Computed values

At the r2SCAN meta-GGA level, an O atom (bonded to 3 In and 1 Ga; 2.72 Å from the defect) at interstitial H (charge +1; as a hydroxyl; nearest metals Ga at 2.5 Å, Zn at 2.6 Å, Zn at 2.8 Å, In at 2.9 Å and In at 2.9 Å) in amorphous indium gallium zinc oxide with an atomic ratio of In:Ga:Zn = 2:3:1 (remark: such values missed their lab check; a learned potential made the glass) shows a C_Q (e²qQ/h) of ¹⁷O of 0.70 MHz and an asymmetry ηQ of the quadrupole coupling tensor of 0.67.
According to r²SCAN+rVV10, a Pt interstitial defect in rhombohedral Bi₂Te₃ (#166) has a Q_Bader(Pt), q = 0 of -0.55 e.